At the DFT-LDA level, δ-WN (P-6m2) (+2% biaxial strain in the (0001) plane) shows a minimum optical phonon frequency ω_min at the Γ point (imaginary modes negative) of 467.6 1/cm.
At the PET-OMat-S (machine-learned potential) level, CoNiAl (Cm) shows a minimum optical phonon frequency ω_min at the Γ point (imaginary modes negative) of 86.48 1/cm.
According to SevenNet-l3i5 (machine-learned potential), orthorhombic AgAlCuPt (Pmmm, #47) (uniaxial strain ∥ [010]: -0.8%) has a volume per atom of 15 A^3/atom.
According to DFT (PBEsol), orthorhombic FeNi₆Pt (Cmcm, #63) ((010) biaxial strain, ε = +1.5%) has a distance from Fe to its farthest first-shell neighbor of 2.548 angstrom and an out-of-plane strain ε⊥ for the (010) orientation of -1.051 %.
According to DFT (PBE), orthorhombic GaN₃ScY (Imm2, #44) (same cell size and shape as YScInN₃) has a calculated band gap of 1.2 eV.
At the DFT (r2SCAN) level, tetragonal O₅TiW (I4mm, #107) (same cell size and shape as HfWO₅) shows a ⟨dNN⟩ of 1.894 angstrom and an average Ti-site bond length (5 nearest neighbors) of 1.964 angstrom.
According to PET-OMat-S (machine-learned potential), Pt3RuGeSi3 (Pm) (at 16 GPa) has a volume per atom of 14 A^3/atom.
At the DFT (PBE) level, orthorhombic AlGaIn₂P₄ (Fmm2, #42) shows a density of 3.984 g/cm^3, a ⟨dNN⟩ of 2.431 angstrom, a unit cell dimension a of 8.091 angstrom, a b of 16.22 angstrom and a unit-cell parameter c of 11.44 angstrom.
According to DFT (r2SCAN), wurtzite aluminum phosphide has a ΔE relative to the ZB phase of 5.09 meV per atom.
According to DFT (r2SCAN), hexagonal F₆Rb₂Th (P-62m, #189) has a VRH shear modulus G of 20.43 GPa, a VRH Young's modulus of 53.60 GPa, a single-crystal elastic constant C11 of 70.71 GPa, a single-crystal elastic constant C12 of 36.57 GPa and a single-crystal elastic constant C13 of 23.31 GPa.
At the HSE06@PBE level, trigonal SSe₃Sn₂ (P-3m1, #164) (P-3m1 ordered phase, 12% dissimilar pairs) shows a calculated band gap of 1.3 eV.
According to r2SCAN+rVV10, trigonal Al₂As₆Ga₃In (P3m1, #156) ((11-20) biaxial strain, ε = -0.5%) has a conduction-band effective mass of 0.11 m₀.
According to DFT (r2SCAN), Pb2ZrTiO6 (Pmm2) (+1% biaxial strain in the (001) plane) has a distance from O to its farthest first-shell neighbor of 2.136 angstrom.
According to DFT (PBEsol), orthorhombic AuRbSe (Cmcm, #63) ((001) biaxial strain, ε = +4.5%) has a mean clamped-ion dielectric constant of 4.638 and a directionally averaged long-wavelength refractive index of 2.154.
According to DFT (r2SCAN), Ag3As (Pmm2) (+2% biaxial strain in the (001) plane, other dimensions held) has a ⟨dNN⟩ of 2.912 angstrom, a shortest As nearest-neighbour distance of 2.903 angstrom and a distance from As to its farthest first-shell neighbor of 3.048 angstrom.
At the DFT (PBE) level, tetragonal AlC₂MgNi₆ (P4/mmm, #123) (pressurized to 15 GPa) shows a calculated band gap of 0.0 eV.
According to mBJ, monoclinic CdO₂Sn (P2₁/m, #11) (pressurized to 8 GPa) has a conduction-band effective mass of 0.35 m₀.
According to r2SCAN+rVV10, cubic zirconium dioxide (Fm-3m, #225) (pressurized to 9 GPa) has a conduction-band effective mass of 0.80 m₀.
According to PW91, trigonal GaP₂Y (P3m1, #156) has a hole effective mass (harmonic mean over directions) of 1.269 m₀.
According to DFT (PBEsol), trigonal Al₂InO₆Sc (P-3m1, #164) (pressurized to 3 GPa) has a conduction-band effective mass of 0.44 m₀.
According to PBE+U, Na2CrSiO5 (Pmmn) has a unit cell dimension a of 6.331 angstrom, a b of 6.619 angstrom and a unit-cell parameter c of 5.178 angstrom.
As measured, NbN (δ, cubic, Fm-3m) at ambient pressure has a band gap of 0 eV (a metal, no gap). At the WC level, NbN (Fm-3m) (at 3 GPa) shows a calculated band gap of 0.0 eV.
According to DFT-LDA, rhombohedral Al₂NP (R-3m, #166) has a density of states within about 0.2 eV of the Fermi energy of 0.200 states/eV per atom and an average band velocity magnitude at EF of 8.487 10⁵ m/s.
At the rigid-ion Morse (force field) level, orthorhombic O₄SnTi (Cmmm, #65) shows a volume per atom of 11 A^3/atom.